Within harmonic transition-state theory on rev-vdW-DF2, the reaction MoHF5* → MoF5* + H* on Mo(110) (remark: this method missed its lab check on barriers; the barrier may be too low, as DFT didn't follow the whole path) is found to have a 200 °C forward rate constant, log10(k/s⁻¹) of 7.6, a 300 °C forward rate constant, log10(k/s⁻¹) of 8.6, a 400 °C forward rate constant, log10(k/s⁻¹) of 9.3 and a log10 of the reverse reaction rate per site in s⁻¹ at unit coverages and 300 °C of 0.9.
Within harmonic transition-state theory on r2SCAN+rVV10//rev-vdW-DF2, the elementary step P(CH3)3* + * → P(CH3)2* + CH3* on Cu(111) (remark: the same calculation in rev-vdW-DF2 missed its lab check on barriers) is found to have a 200 °C forward rate constant, log10(k/s⁻¹) of -4.4, a 300 °C forward rate constant, log10(k/s⁻¹) of -1.4, a 400 °C forward rate constant, log10(k/s⁻¹) of 0.8, a log10 of the reverse reaction rate per site in s⁻¹ at unit coverages and 300 °C of 3.1 and a common logarithm of the reaction probability per molecule striking the surface from the gas at 300 °C of -2.9.
the reaction cyclo[C(CHCH2)CHCHCHCHCH]* → cyclo[C(CHCH)CHCHCHCHCH]* + H* on Ru(0001) was studied in harmonic transition-state theory on rev-vdW-DF2 (remark: this method missed its lab check on barriers), where its 200 °C forward rate constant, log10(k/s⁻¹) equals 8.8, its 300 °C forward rate constant, log10(k/s⁻¹) equals 9.5, its 400 °C forward rate constant, log10(k/s⁻¹) equals 10.1, its log10 of the reverse reaction rate per site in s⁻¹ at unit coverages and 300 °C equals 6.7 and its common logarithm of the reaction probability per molecule striking the surface from the gas at 300 °C equals 0.0.
CH3(ads) → CH2(ads) + H(ads) on Si-terminated RhSi(011) (MnP type, axes b < a < c) was studied in harmonic transition-state theory on r2SCAN+rVV10//rev-vdW-DF2 (remark: the same calculation in rev-vdW-DF2 missed its lab check on barriers), where its 200 °C forward rate constant, log10(k/s⁻¹) equals -0.9, its 300 °C forward rate constant, log10(k/s⁻¹) equals 1.4, its 400 °C forward rate constant, log10(k/s⁻¹) equals 3.0 and its log10 of the reverse reaction rate per site in s⁻¹ at unit coverages and 300 °C equals 8.7.
CCHCH2CCCH2CHC* → CCHCH2CCCHCHC* + H* on Rh(211) was studied in harmonic transition-state theory on r2SCAN+rVV10//rev-vdW-DF2 (remark: the same calculation in rev-vdW-DF2 missed its lab check on barriers; the slab's lower magnetic state isn't used), where its 200 °C forward rate constant, log10(k/s⁻¹) equals 8.8, its 300 °C forward rate constant, log10(k/s⁻¹) equals 9.6, its 400 °C forward rate constant, log10(k/s⁻¹) equals 10.1 and its log10 of the reverse reaction rate per site in s⁻¹ at unit coverages and 300 °C equals 3.1.
the elementary step CHCHCCCHC* + * → CHCHC* + CCHC* on Ir(211) was studied in harmonic transition-state theory on RPBE//rev-vdW-DF2, where its 200 °C forward rate constant, log10(k/s⁻¹) equals -0.9, its 300 °C forward rate constant, log10(k/s⁻¹) equals 1.6, its 400 °C forward rate constant, log10(k/s⁻¹) equals 3.3 and its log10 of the reverse reaction rate per site in s⁻¹ at unit coverages and 300 °C equals -1.2.
Within harmonic transition-state theory on rev-vdW-DF2, the reaction Nb(cyclo[CCHCHCHCH])* → Nb* + cyclo[CCHCHCHCH]* on Si-terminated NbSi2(10-12) (remark: this method missed its lab check on barriers; the surface itself rearranges; a much lower path may exist; DFT didn't follow the whole path; the saddle is mainly another motion than the bond's breaking) is found to have a 200 °C forward rate constant, log10(k/s⁻¹) of -15.9, a 300 °C forward rate constant, log10(k/s⁻¹) of -10.8, a 400 °C forward rate constant, log10(k/s⁻¹) of -7.2 and a log10 of the reverse reaction rate per site in s⁻¹ at unit coverages and 300 °C of 2.4.
Within harmonic transition-state theory on r2SCAN+rVV10//rev-vdW-DF2, CHC(C)CHCHC(ads) → CHCHC(ads) + CHCC(ads) on NiSi2(111) with Si termination (remark: the same calculation in rev-vdW-DF2 missed its lab check on barriers; the surface itself rearranges) is found to have a 200 °C forward rate constant, log10(k/s⁻¹) of 3.0, a 300 °C forward rate constant, log10(k/s⁻¹) of 4.8, a 400 °C forward rate constant, log10(k/s⁻¹) of 6.0 and a log10 of the reverse reaction rate per site in s⁻¹ at unit coverages and 300 °C of 8.1.
Within harmonic transition-state theory on r2SCAN+rVV10//rev-vdW-DF2, the reaction Ti(C6H6)2* → Ti(C6H6)* + C6H6* on Si-terminated C54-TiSi2(111) (remark: the same calculation in rev-vdW-DF2 missed its lab check on barriers; the saddle is mainly another motion than the bond's breaking) is found to have a 200 °C forward rate constant, log10(k/s⁻¹) of 6.4, a 300 °C forward rate constant, log10(k/s⁻¹) of 7.6, a 400 °C forward rate constant, log10(k/s⁻¹) of 8.5, a log10 of the reverse reaction rate per site in s⁻¹ at unit coverages and 300 °C of -6.2 and a common logarithm of the reaction probability per molecule striking the surface from the gas at 300 °C of -0.5.
Within harmonic transition-state theory on r2SCAN+rVV10//rev-vdW-DF2, breakdown of CHOH already adsorbed on Al/Co-terminated CoAl(110) into CH* and OH* (remark: the same calculation in rev-vdW-DF2 missed its lab check on barriers; the slab's lower magnetic state isn't used) is found to have a 200 °C forward rate constant, log10(k/s⁻¹) of 12.8, a 300 °C forward rate constant, log10(k/s⁻¹) of 12.8, a 400 °C forward rate constant, log10(k/s⁻¹) of 12.9 and a log10 of the reverse reaction rate per site in s⁻¹ at unit coverages and 300 °C of -1.1.
Within harmonic transition-state theory on RPBE//rev-vdW-DF2, splitting of chemisorbed or physisorbed Al(CH3)Cl2 into AlCl2* + CH3* on aluminum-terminated θ-CuAl2(001) is found to have a 200 °C forward rate constant, log10(k/s⁻¹) of 3.3, a 300 °C forward rate constant, log10(k/s⁻¹) of 4.9, a 400 °C forward rate constant, log10(k/s⁻¹) of 6.0, a log10 of the reverse reaction rate per site in s⁻¹ at unit coverages and 300 °C of 5.6 and a common logarithm of the reaction probability per molecule striking the surface from the gas at 300 °C of -4.5.
Within harmonic transition-state theory on r2SCAN+rVV10//rev-vdW-DF2, the reaction Ru(CH3C(O)CC(CH3)O)(acac)* → Ru(acac)* + CH3C(O)CC(CH3)O* on Ru/Si-terminated CsCl-type RuSi(110) (acac: acetylacetonate) (remark: the same calculation in rev-vdW-DF2 missed its lab check on barriers; the saddle has no imaginary mode on a rigid slab) is found to have a 200 °C forward rate constant, log10(k/s⁻¹) of 2.0, a 300 °C forward rate constant, log10(k/s⁻¹) of 4.1, a 400 °C forward rate constant, log10(k/s⁻¹) of 5.6 and a log10 of the reverse reaction rate per site in s⁻¹ at unit coverages and 300 °C of 3.8.
Within harmonic transition-state theory on r2SCAN+rVV10//rev-vdW-DF2, Hf(NH2)Cl2* dissociation to Hf(NH2)Cl* + Cl* on the HfN(100) surface exposing both Hf and N (remark: the same calculation in rev-vdW-DF2 missed its lab check on barriers) is found to have a 200 °C forward rate constant, log10(k/s⁻¹) of 8.7, a 300 °C forward rate constant, log10(k/s⁻¹) of 9.4 and a 400 °C forward rate constant, log10(k/s⁻¹) of 9.8.
SiBrCl* → SiBr* + Cl* on the Si-terminated tetragonal MoSi2(112) surface was studied in harmonic transition-state theory on optB88-vdW//rev-vdW-DF2 (remark: the same calculation in rev-vdW-DF2 missed its lab check on barriers), where its 200 °C forward rate constant, log10(k/s⁻¹) equals 9.2, its 300 °C forward rate constant, log10(k/s⁻¹) equals 9.8 and its 400 °C forward rate constant, log10(k/s⁻¹) equals 10.2.
the AlH3* + NiCl2* → AlH3Cl* + NiCl* step on the (110) surface of NiAl with mixed Al/Ni termination was studied in harmonic transition-state theory on rev-vdW-DF2 (remark: this method missed its lab check on barriers; the saddle has no imaginary mode on a rigid slab; close to its periodic image, so may depend on the cell's size; the saddle is only one stage's, and another may be higher; DFT didn't follow the whole path), where its log₁₀(k1/s⁻¹), forward step, per site with θ = 1 for each adsorbed reactant, T = 200 °C equals 12.0, its log₁₀(k1/s⁻¹), forward step, per site with θ = 1 for each adsorbed reactant, T = 300 °C equals 12.2, its log₁₀(k1/s⁻¹), forward step, per site with θ = 1 for each adsorbed reactant, T = 400 °C equals 12.4 and its log10 of the reverse reaction rate per site in s⁻¹ at unit coverages and 300 °C equals 8.5.
Within harmonic transition-state theory on r2SCAN+rVV10//rev-vdW-DF2, the reaction Ti(N(CH3)2)Cp(NH)* → Ti(HN(CH3)2)CpN* on N/Ti-terminated TiN(100) (remark: the same calculation in rev-vdW-DF2 missed its lab check on barriers; further bonds break past the saddle) is found to have a 200 °C forward rate constant, log10(k/s⁻¹) of -11.8, a 300 °C forward rate constant, log10(k/s⁻¹) of -7.4, a 400 °C forward rate constant, log10(k/s⁻¹) of -4.3 and a log10 kb(300 °C) in s⁻¹, backward reaction of 7.2.
C2H5* + O* → C2H4* + OH* on Pt(111) was studied in harmonic transition-state theory on RPBE//rev-vdW-DF2, where its log₁₀(k1/s⁻¹), forward step, per site with θ = 1 for each adsorbed reactant, T = 200 °C equals -1.4, its log₁₀(k1/s⁻¹), forward step, per site with θ = 1 for each adsorbed reactant, T = 300 °C equals 0.9, its log₁₀(k1/s⁻¹), forward step, per site with θ = 1 for each adsorbed reactant, T = 400 °C equals 2.6 and its log10 of the reverse reaction rate per site in s⁻¹ at unit coverages and 300 °C equals 0.2.
the reaction CCN* → CN* + C* on Ni-terminated δ-Ni2Si(100) (axes b < a < c) was studied in harmonic transition-state theory on r2SCAN+rVV10//rev-vdW-DF2 (remark: the same calculation in rev-vdW-DF2 missed its lab check on barriers), where its 200 °C forward rate constant, log10(k/s⁻¹) equals 2.4, its 300 °C forward rate constant, log10(k/s⁻¹) equals 4.3, its 400 °C forward rate constant, log10(k/s⁻¹) equals 5.6 and its log10 of the reverse reaction rate per site in s⁻¹ at unit coverages and 300 °C equals 0.5.
Within harmonic transition-state theory on rev-vdW-DF2, the reaction Al(CH3CH(CH2)CH3)Cl2* → AlCl2* + CH3CH(CH2)CH3* on Al/Ir-terminated IrAl(110) (remark: this method missed its lab check on barriers; an earlier saddle may be higher) is found to have a 200 °C forward rate constant, log10(k/s⁻¹) of 11.8, a 300 °C forward rate constant, log10(k/s⁻¹) of 11.9, a 400 °C forward rate constant, log10(k/s⁻¹) of 12.0, a log10 of the reverse reaction rate per site in s⁻¹ at unit coverages and 300 °C of 9.6 and a common logarithm of the reaction probability per molecule striking the surface from the gas at 300 °C of 0.0.
Within harmonic transition-state theory on rev-vdW-DF2, the reaction Ru(CH3CH(CH2)CH3)Cl(CO)3* + H* → RuCl(CO)3* + CH3CH(CH3)CH3* on Al-terminated RuAl(100) (remark: this method missed its lab check on barriers) is found to have a log₁₀(k1/s⁻¹), forward step, per site with θ = 1 for each adsorbed reactant, T = 200 °C of -3.0, a log₁₀(k1/s⁻¹), forward step, per site with θ = 1 for each adsorbed reactant, T = 300 °C of -0.2, a log₁₀(k1/s⁻¹), forward step, per site with θ = 1 for each adsorbed reactant, T = 400 °C of 1.9 and a log10 of the reverse reaction rate per site in s⁻¹ at unit coverages and 300 °C of -8.6.
CH3O_ad → CH3_ad + O_ad on PtSi (011) (Si-terminated, axes b < a < c) was studied in harmonic transition-state theory on r2SCAN+rVV10//rev-vdW-DF2 (remark: the same calculation in rev-vdW-DF2 missed its lab check on barriers), where its 200 °C forward rate constant, log10(k/s⁻¹) equals -11.5, its 300 °C forward rate constant, log10(k/s⁻¹) equals -7.3 and its 400 °C forward rate constant, log10(k/s⁻¹) equals -4.4.
Within harmonic transition-state theory on optB88-vdW//rev-vdW-DF2, the rearrangement of adsorbed Ta(NH3)F5 to adsorbed Ta(NH2)(HF)F4 on the N-terminated (10-11) surface of ε-TaN (remark: the same calculation in rev-vdW-DF2 missed its lab check on barriers; the barrier may be far too high, as the path may not begin at the reactant's lowest pose; only an estimate, as no saddle converged) is found to have a 200 °C forward rate constant, log10(k/s⁻¹) of -13.1, a 300 °C forward rate constant, log10(k/s⁻¹) of -8.5, a 400 °C forward rate constant, log10(k/s⁻¹) of -5.2 and a log10 kb(300 °C) in s⁻¹, backward reaction of 1.3.
SiClF2* → SiF2* + Cl* on the Si-terminated tetragonal WSi2(112) surface was studied in harmonic transition-state theory on optB88-vdW//rev-vdW-DF2 (remark: the same calculation in rev-vdW-DF2 missed its lab check on barriers; the saddle has no imaginary mode on a rigid slab; the surface itself rearranges), where its 200 °C forward rate constant, log10(k/s⁻¹) equals 9.3, its 300 °C forward rate constant, log10(k/s⁻¹) equals 9.8, its 400 °C forward rate constant, log10(k/s⁻¹) equals 10.2 and its log10 of the reverse reaction rate per site in s⁻¹ at unit coverages and 300 °C equals 8.4.
Within harmonic transition-state theory on optB88-vdW//rev-vdW-DF2, SiH3I* dissociation to SiH3* + I* on the NiSi(111) surface exposing both Ni and Si (remark: the same calculation in rev-vdW-DF2 missed its lab check on barriers; the saddle is mainly another motion than the bond's breaking) is found to have a 200 °C forward rate constant, log10(k/s⁻¹) of 9.2, a 300 °C forward rate constant, log10(k/s⁻¹) of 9.6, a 400 °C forward rate constant, log10(k/s⁻¹) of 9.9, a log10 of the reverse reaction rate per site in s⁻¹ at unit coverages and 300 °C of -2.2 and a common logarithm of the reaction probability per molecule striking the surface from the gas at 300 °C of -1.2.